DFT results

compound; system; method; remark; result
Ir(211) surface step H2O(a) → OH(a) + H(a) (1.6 MeCp/nm² preadsorbed); surface cell area 1.82 nm²; rev-vdW-DF2; "this method missed its lab check on clean surfaces' barriers; any barrier to entering the layer is left out"; ETS relative to the gas-phase reactant -0.08 eV
reaction TiCpCl3* → Ti(cyclo[CCHCHCHCH])Cl3* + H* on Al-terminated Al3Ti(110) precovered with 2.9 CH3CH(CH2)CH3 per nm²; surface cell area 1.4 nm²; RPBE//rev-vdW-DF2; "the layer rearranges into a higher form than its reference, and a lower one may exist; the search may have missed a lower arrangement of the layer; any barrier to entering the layer is left out"; ETS relative to the gas-phase reactant 2.96 eV
cleavage of MoO2Br2* into MoO2Br* + Br* on a tetragonal MoSi2(112) slab terminated by Si and pre-covered by 4.0 N(CH3)2 per nm²; surface cell area 1.24 nm²; rev-vdW-DF2; "this method missed its lab check on clean surfaces' barriers; the saddle has no imaginary mode on a rigid slab; the surface itself rearranges; any barrier to entering the layer is left out"; ETS relative to the gas-phase reactant -2.27 eV
the reaction MoOCl4* → MoCl4* + O* on Mo(110) precovered with 5.3 H per nm²; 1.12 nm² cell; RPBE//rev-vdW-DF2; "the saddle has no imaginary mode on a rigid slab; any barrier to entering the layer is left out; the top lies below the separated reactants or products"; ETS relative to the gas-phase reactant -3.63 eV
decomposition of surface-bound Si2Cl6 to surface-bound SiCl2SiCl3 and Cl on Si-terminated PtSi(011) (b < a < c) bearing an F precoverage of 5.1 per nm²; surface cell area 1.58 nm²; RPBE//rev-vdW-DF2; the layer rearranges into a higher form than its reference, and a lower one may exist; "ETS relative to the gas-phase reactant 4.13 eV; ΔETS relative to the clean surface (gas-phase reference for both) 2.94 eV"
the reaction N2O* → N2* + O* on Ru(0001) precovered with 0.6 cymene per nm²; 1.59 nm² cell, cymene: p-cymene; RPBE//rev-vdW-DF2; any barrier to entering the layer is left out; ETS relative to the gas-phase reactant -0.14 eV
the reaction cyclo[CH(CH2CH3)CH2CH2CH2CH2]* → cyclo[C(CH2CH3)CH2CH2CH2CH2]* + H* on Al-terminated NiAl(100); -; RPBE//rev-vdW-DF2; further bonds break past the saddle; ETS relative to the gas-phase reactant 1.52 eV
reaction ScCp3* → Sc(cyclo[CCHCHCHCH])Cp2* + H* on Al/Sc-terminated Al3Sc(111) precovered with 2.5 CH3CH(CH2)CH3 per nm²; surface cell area 2.03 nm²; rev-vdW-DF2; "this method missed its lab check on clean surfaces' barriers; any barrier to entering the layer is left out"; ETS relative to the gas-phase reactant -1.05 eV
the reaction Al(CH3)2Cl* → Al(CH3)Cl* + CH3* on Al/Ir-terminated IrAl(110) precovered with 2.9 PF3 per nm²; 1.02 nm² cell; rev-vdW-DF2; "this method missed its lab check on clean surfaces' barriers; the saddle has no imaginary mode on a rigid slab"; ETS relative to the gas-phase reactant -1.44 eV
the reaction HCOOH* → COOH* + H* on Rh(111) precovered with 1.3 acac per nm²; 1.57 nm² cell, acac: acetylacetonate; rev-vdW-DF2; "this method missed its lab check on clean surfaces' barriers; any barrier to entering the layer is left out"; ETS relative to the gas-phase reactant -0.34 eV
dissociation of adsorbed SiH2I2 into adsorbed SiHI2 and H on the Br-covered, Si-terminated Mo3Si(110) surface (7.4 Br nm⁻²); surface cell area 1.35 nm²; optB88-vdW//rev-vdW-DF2; "the same calculation in rev-vdW-DF2 missed its lab check on clean surfaces' barriers; the layer rearranges into a higher form than its reference, and a lower one may exist; any barrier to entering the layer is left out; only an estimate, as no saddle converged"; ETS relative to the gas-phase reactant 0.59 eV
cleavage of H from cyclo[CH2CHCHCH2CHCHCHCH]*, yielding cyclo[CCH2CHCHCHCHCH2CH]* and H*, on the (101) facet of Al/Cu-terminated θ-CuAl2; -; rev-vdW-DF2; this method missed its lab check; ETS relative to the gas-phase reactant 0.01 eV
RuCl4* → RuCl3* + Cl* step on Al-terminated RuAl(100) at a CH3CH(CH2)CH3 precoverage of 2.8 nm⁻²; surface cell area 1.07 nm²; optB88-vdW//rev-vdW-DF2; the same calculation in rev-vdW-DF2 missed its lab check on clean surfaces' barriers; "ETS relative to the gas-phase reactant -5.33 eV; ΔETS relative to the clean surface (gas-phase reference for both) 1.13 eV"
SiH3N(CH3)2* dissociating into SiH2N(CH3)2* and H* on Ni/Si-terminated NiSi (111) precovered with 1.9 1-dimethylamino-2-propoxide per square nanometre; 1.54 nm² cell, dmap: 1-dimethylamino-2-propoxide; r2SCAN+rVV10//rev-vdW-DF2; "the same calculation in rev-vdW-DF2 missed its lab check on clean surfaces' barriers; the layer has a lower arrangement that the search missed; any barrier to entering the layer is left out"; ETS relative to the gas-phase reactant -1.11 eV
splitting of surface-bound SiH3CH3 into surface-bound SiH2CH3 and one hydrogen adatom on the Si termination of C54-TiSi2(111) precovered with CH3 at an areal density of 10.3 nm⁻²; surface cell area 1.36 nm²; rev-vdW-DF2; "this method missed its lab check on clean surfaces' barriers; the layer has a lower arrangement that the search missed; the barrier may be too high, as the path starts above the reactants' lowest state; the surface itself rearranges; counts from the reactant's rearranged layer; may include a further rebuilding of the surface"; ETS relative to the gas-phase reactant 2.01 eV
reaction CoCp2* → Co(cyclo[CCHCHCHCH])(Cp)* + H* on Co/Si-terminated CoSi(100) precovered with 3.8 I per nm²; surface cell area 1.56 nm²; RPBE//rev-vdW-DF2; "the search may have missed a lower arrangement of the layer; any barrier to entering the layer is left out"; ETS relative to the gas-phase reactant -0.15 eV